First-principles data

trigonal V2CN (P-3m1), spin polarisation off by DFT (PBE) -> density of states N(E) averaged over approximately EF ± 0.4 eV 0.736 states/eV per atom
trigonal CrZrHfN3 (P3m1), -0.75% strain applied along the [1-100] axis by DFT (PBEsol) -> density of states N(E) averaged over approximately EF ± 0.4 eV 0.305 states/eV per atom, maximum spin magnetic moment on a single atom 1.964 Bohr magnetons, strain energy per atom 0.867 meV atom⁻¹, uniaxial stress (+ tensile, − compressive) -3.135 GPa
MoSeTe (P-6m2), P-6m2 order with 7% unlike pairs by DFT-LDA (remark: doubtful: it includes the strain energy of another functional's geometry) -> E_f -0.48 eV per atom
cubic SnSi3Ge4 (P-43m) by DFT-LDA (remark: without LO-TO splitting) -> maximum zone-center phonon frequency (no LO-TO splitting) 394 cm-1
orthorhombic Sn2AuSb2 (C222) by DFT (r2SCAN) -> lattice constant a 6.406 angstrom, cell length b 12.40 angstrom, c 6.654 angstrom, density 8.518 g/cm3, average distance from each atom to its closest neighbor 2.832 angstrom, shortest Sb–neighbor distance in the first coordination shell 2.832 angstrom
rhombohedral Sc3GaO6 (R-3), under an applied pressure of 12 GPa by DFT (PBE) -> static dielectric constant ε0 16.4
trigonal Sc2AlLaO6 (P-3m1) by DFT (PBEsol) (remark: doubtful) -> conduction-band effective mass 0.87 m₀
elemental silicon-III by spline MEAM (force field) -> E − E_lonsdaleite 151.9 meV atom⁻¹
rhombohedral scandium orthoaluminate (R3), lattice fixed to that of GaAlO3 by DFT (PBE) -> average distance from each atom to its closest neighbor 1.899 angstrom
trigonal AlGaN2 (P3m1), -3% biaxial strain parallel to (0001) by PET-MAD-S 1.6 (machine-learned potential) -> strain energy per atom 28.94 meV atom⁻¹, mean in-plane stress σ∥ (positive = tensile) -14.95 GPa
WSiC2 (Pm), +1.5% uniaxial strain along [010] by DFT (PBE) -> maximum first-shell bond length around silicon 1.986 angstrom, ⟨ε⊥⟩ -0.409 %
rock-salt aluminium nitride by DFT (PBE) -> calculated energy band gap 4.43 eV; vs observed: AlN (2H, P63mc): band gap = 6.2 eV (300 K)
Mo2SSe3, sheet by Stillinger-Weber (force field) -> min. optical phonon freq. at Γ (imag. as negative) 123.9 cm-1
SnPtS4 (C2/m), +3% biaxial strain in the (001) plane, other dimensions held by PBE+D3(BJ) (remark: doubtful) -> static dielectric constant ε0 14.8
WMo3S8 (P-6m2) by DFT-LDA -> conduction-band effective mass 0.58 m₀
trigonal HfZrSe4 (P-3m1) by PBE+D3(BJ) -> mean atomic volume 24.3 A^3/atom
CoAl3 (P4/mmm), +2.4% uniaxial strain along [100], other dimensions held by DFT (PBE) -> average distance from each atom to its closest neighbor 2.554 angstrom, shortest Co–neighbor distance in the first coordination shell 2.487 angstrom, maximum first-shell bond length around cobalt 2.820 angstrom
hexagonal MoHfN2 (P-6m2) by DFT (PBEsol) -> mean atomic volume 10.7 A^3/atom
cubic stannic oxide (Pa-3) by DFT (PBEsol) -> lattice constant a 5.117 angstrom, density 7.470 g/cm3, average distance from each atom to its closest neighbor 2.090 angstrom; vs observed: SnO2 (P42/mnm): density = 7 g/cm³ (288 to 298 K)
hexagonal tin(IV) nitride (P63/m), optimized at 20 GPa from an initial P63/m cell by MACE-MPA-0 (machine-learned potential) -> mean atomic volume 15.1 A^3/atom
cubic Ti2MnO4 by optB86b-vdW+U -> magnetization M 0.43 Bohr magnetons per atom
orthorhombic Hg4PbS5 (Imm2) by LAK (remark: doubtful: it includes the strain energy of another functional's geometry) -> E_f -0.16 eV per atom
MnPO3, sheet by DFT (PBE) (remark: not the ground state; doubtful) -> maximum spin magnetic moment on a single atom 4.242 Bohr magnetons
Y2ScInN4 (Pmmm), +4.5% shear strain between [100] and [010] by DFT (PBE) -> directionally averaged hole effective mass (harmonic mean) 0.339 m₀, strain energy per atom 10.74 meV atom⁻¹, τ 5.614 GPa
ZrVN2 (R-3m), on the lattice of ZrTiN2 by DFT (r2SCAN) -> density of states N(E) averaged over approximately EF ± 0.2 eV 0.535 states/eV per atom, avg. Fermi velocity vF 4.211 10⁵ m/s
orthorhombic Mo3ReS8 (Imm2) by r2SCAN+rVV10 -> mean atomic volume 18.0 A^3/atom
orthorhombic Sn2Cs2Br3I3 (Pmmm), -0.75% biaxial strain parallel to (001) by DFT (PBE) -> lattice constant a 5.843 angstrom, cell length b 6.101 angstrom, c 12.68 angstrom, density 4.130 g/cm3, average distance from each atom to its closest neighbor 3.251 angstrom, shortest Cs–neighbor distance in the first coordination shell 4.210 angstrom
ScInN2 (R-3m), -1.2% biaxial strain in the (0001) plane by DFT (PBEsol) -> mean atomic volume 11.7 A^3/atom
tetragonal SnTiBa2O6 (P4/mmm) by DFT (r2SCAN) -> lattice constant a 4.074 angstrom, c 8.114 angstrom, density 6.624 g/cm3, average distance from each atom to its closest neighbor 2.172 angstrom, shortest O–neighbor distance in the first coordination shell 1.956 angstrom, maximum first-shell bond length around oxygen 2.101 angstrom
Ti2W2IrCu3 (I4mm) by DFT (PBE) -> density of states N(E) averaged over approximately EF ± 0.2 eV 0.750 states/eV per atom
D022 vanadium trialuminide by DFT (r2SCAN) -> avg. Fermi velocity vF 2.275 10⁵ m/s
orthorhombic TeMoO6 (Pmm2), under an applied pressure of 3 GPa by DFT (PBE) -> mean atomic volume 13.8 A^3/atom